[r²SCAN+rVV10] (2×1)-reconstructed Si(100) surface with each dimer capped by one NH2 and one H and all NH2 on the same side of the row, band of the umbrella of CH3 bonded to C (mixed with the wag of CH2 bonded to C and N; 3 modes per cell) at the reacting site after the step N-H* + Hf(NEtMe)4 → N-Hf(NEtMe)3* + HNEtMe, cell area 1.2 nm² (remark: the product may have lower forms): mean harmonic wavenumber weighted by IR intensity = 1376 cm-1
[r²SCAN+rVV10] amorphous InGaZnO4 with 6.9 OH/nm², band of the bend of OH bonded to Ga and In (the 3rd highest in wavenumber of 3 such; 2 modes per cell) at the reacting site before the step O-H* + AlMe3 → O-AlMe2* + CH4, cell area 1.2 nm² (remark: such values missed their lab check in r2SCAN+rVV10; one small patch, and a learned potential made the glass): mean harmonic wavenumber weighted by IR intensity = 810 cm-1, ν̃_harm with H replaced by ²H = 617 cm-1